r2SCAN meta-GGA predicts that oxygen-vacancy–fluorine complex near the interface of an amorphous Al2O3 film on amorphous InGaZnO4 (6.6 Å into the a-InGaZnO4 from interface 2) (remark: one site in one model; a lower structure may be missing; not checked against measurements) has a binding energy of F relative to a free F atom (positive if bound), Fermi level at the VBM of amorphous InGaZnO4 of 3.51 eV, an energy released on binding a free F atom, with the Fermi level at mid-gap of amorphous InGaZnO4 of 4.26 eV and a binding energy of F relative to a free F atom (positive if bound), Fermi level at the CBM of amorphous InGaZnO4 of 5.02 eV.

HISS predicts that oxygen-vacancy–fluorine complex near the interface of an amorphous SiO2 film on amorphous InGaZnO4 (0.3 Å into the a-SiO2 from interface 1) (remark: one site in one model; not checked against measurements) has a dissociation energy for release of a free F atom, defect charge q = +1 in both initial and final states of 6.78 eV and a binding energy of F relative to a free F atom (positive if bound), Fermi level at the CBM of amorphous InGaZnO4 of 6.24 eV.